Calculated properties

ferroelectric orthorhombic hafnia, N(O)-N(O), charge +3, spin 1/2, on the O site with 3 Hf at a mean 2.10 Å and the O site with 4 Hf at a mean 2.18 Å, about C1 symmetry, nucleus: Hf with 6 O at 1.96 to 2.35 Å and 2 N at 2.21 to 2.70 Å, 2.7 Å from the atom with the most spin by r²SCAN on HSE06 geometries (remark: the electron may be partly the host's own; the isotropic part lacks core polarization) => ¹⁷⁷Hf Fermi contact hyperfine interaction 67.1 MHz, axial part (A∥ − A_iso)/2 of the ¹⁷⁷Hf hyperfine tensor 6.56 MHz
W_2 supported on adsorbate-free hexagonal-phase La2O3(0001), minimum-energy configuration found, non-reacted with the surface by PBEsol (remark: the same calculation in r2SCAN+rVV10 missed its lab check) => cluster binding energy per atom vs. separated adatoms on the surface (positive = bound) 1.50 eV, E_(N−1) + E1 − EN (adsorbed clusters and isolated adatom) 3.00 eV, energy per atom relative to the bulk metal 4.45 eV, average energy per atom needed to remove all atoms of the cluster from the surface to vacuum as free atoms 4.69 eV
surface-bound Si(CH3)(OC(CH3)(CHC(CH3)(O))) on Pt(111) by rev-vdW-DF2 => total net Bader charge summed over the adsorbate atoms 0.99 e, work function shift on adsorption at 1 adsorbate per 1.29 nm² -1.15 eV, largest harmonic frequency of the adsorbed species 3059 cm-1
silicon adatom on copper (110) by transition-state theory on r²SCAN+rVV10 (remark: this method missed its lab check on barriers; the prefactor is assumed, and may be tenfold off) => Γex per path for adatom exchange with a surface atom at 25 °C 1.1e+07 s⁻¹, Γex per path for adatom exchange with a surface atom at 100 °C 1.4e+08 s⁻¹, Γex per path for adatom exchange with a surface atom at 250 °C 2.7e+09 s⁻¹, Γex per path for adatom exchange with a surface atom at 400 °C 1.4e+10 s⁻¹
fluorinated wurtzite ZnO(10-10), with 11.9 F per nm², ligand transfer F* + B(NMe2)3 → NMe2* + BF(NMe2)2, which hands NMe2 to a top Zn atom (originally bonded to 4 F and 1 O), 1.34 nm² cell by ωB97M-V//r²SCAN+rVV10 (remark: not checked against measurements; the surface is metastable, as it has a lower form) => energy of the separated products relative to the separated reactants, in the most stable surface configuration found -0.79 eV
α-gallium(III) nitride, Fe(Ga)-Sn(Ga), charge 0, spin 2, about Cs symmetry, nucleus: Fe with 4 N at 2.00 to 2.10 Å, part of the defect and with the most spin by PBEsol on HSE06 geometries (remark: transition-metal guests' couplings missed their lab check; the orbital term is left out, and may be large) => isotropic ⁵⁷Fe hyperfine coupling constant A_iso -10.4 MHz, iron-57 axial hyperfine constant (A∥ − A_iso)/2 4.55 MHz
layered hexagonal (held flat) Al0.75Sc0.25N with Si on 2.08% of the cation sites and C on 2.08% of the anion sites, stress-free, one quasi-random Al35Sc12SiCN47 cell by r²SCAN+rVV10 => average effective coordination number of N 4.5, mean N bond length 1.992 angstrom, average effective coordination number of C 5.0, mean C bond length 1.956 angstrom
amorphous In-Ga-O with In:Ga = 1:5, Ga atom (bonded to 4 O; 3.75 Å from the defect) at an O vacancy with one H 2.9 Å away (charge -1; as H on metal; the missing O was bonded to 4 Ga; the metals nearest to the vacant site are Ga at 1.4 Å, Ga at 1.5 Å, Ga at 2.4 Å, Ga at 3.5 Å and Ga at 3.8 Å) by HSE06 on r²SCAN geometries (remark: such values missed their lab check; a learned potential made the glass; metals trap two of the electrons, and in HSE06 such forms are almost never as stable as charge +1) => NQCC C_Q for Ga-71 33.1 MHz
1.56 at.% Mn-substituted Si (Fd-3m, impurity density 7.7×10²⁰ cm⁻³), periodically repeated neutral impurity with -43m point symmetry, at the pure host's r2SCAN lattice constants, SOC not included by LAK on r²SCAN geometries (remark: not checked against measurements) => calculated bandgap of the undoped material 1.137 eV
V_O near the interface of orthorhombic HfO2 with its (100) face on amorphous SiO2, 2-coordinated site (all Si) in amorphous SiO2, 4.4 Å away from interface 1 by HSE06 (remark: one site in one model; a metastable level; not converged with the cell's size; this method missed its lab check) => E(+2/+1) − Ev, orthorhombic HfO2 4.25 eV, trap depth ε(+2/+1) below the o-HfO2 CBM 1.78 eV, defect level (+2/+1) above EV of a-SiO2 4.74 eV, CTL (+2/+1) depth below the a-SiO2 CBM 2.73 eV
CH4 on Si-terminated NbSi2(10-12) with 7.8 preadsorbed CH3 per nm², surface cell area 1.53 nm² by optB88-vdW//rev-vdW-DF2 (remark: the same calculation in rev-vdW-DF2 missed its lab check on clean surfaces; the surface itself rearranges; may include a further rebuilding of the surface) => chemisorption or physisorption energy (negative if bound) -0.20 eV, E_ads − E_ads(clean surface), positive if weaker -0.03 eV
OCHCHCO(ads) on Rh(100) by RPBE//rev-vdW-DF2 (remark: the same calculation in rev-vdW-DF2 missed its lab check) => chemisorption or physisorption energy (negative if bound) -1.30 eV, formation energy taking H2O(g), CH4(g) and H2(g) as reference states 4.93 eV
α-cristobalite SiO2(101) slab bearing 4.9 single silanols (≡Si-OH) per square nanometer of surface, gain peak (mostly the rock of CH3 bonded to C; the lower in wavenumber of 2 such) in the infrared difference spectrum (after less before, reacting groups only, field normal to the surface, 20 cm-1 line width) of the step O-SiMe3* + [AlMe2(OiPr)]2 → O-Al2Me3(OiPr)2* + SiMe4 (earlier: SiMe3(NMe2) binds at O-H and loses NMe2 as HNMe2), cell area 1.6 nm² by r²SCAN+rVV10 (remark: such values missed their lab check in r2SCAN+rVV10; the product may have lower forms) => harmonic wavenumber 1129 cm-1
InSb (F-43m) with Si on 3.12% of the Sb sites (4.5×10²⁰ cm⁻³), periodic array of neutral dopants, at the undoped r2SCAN+rVV10 lattice, no spin-orbit coupling by TASK on r²SCAN geometries (remark: the same calculation in HSE06 missed its lab check) => calculated Δ(EC − EV) of the pristine host with the same density p of jellium-compensated holes 0.003 eV, upward shift of the absorption onset energy (pristine host, same hole density, uniform neutralising background) 0.410 eV, optical mass m_opt with the acceptors replaced by host atoms and jellium at the same hole count 0.364 mₑ, unscreened plasma energy of the pristine host with as many holes and a uniform compensating background charge 1.31 eV
diamond cubic Si [Fd-3m], interstitial C, net spin 1 μB at charge +1 and 0 μB at charge 0 by HISS (remark: this method missed its lab check) => charge-state transition level (0/+) referenced to the VBM 0.51 eV, charge-state transition level (0/+) under the CBM 0.91 eV; vs experimental value: Si (Fd-3m): defect level above the valence band = 0.27 eV (for C, interstitial C, donor), defect level below the conduction band = 0.9 eV (for C, donor (+/0), interstitial)
In2O3 in the amorphous phase, In atom (bonded to 5 O at 2.03 to 2.21 Å), quenched, defect-free, sample ID 7 by LAK on r²SCAN geometries (remark: such values missed their lab check, which had only other elements; a learned potential made the glass) => ¹¹⁵In NMR quadrupolar coupling parameter C_Q -192 MHz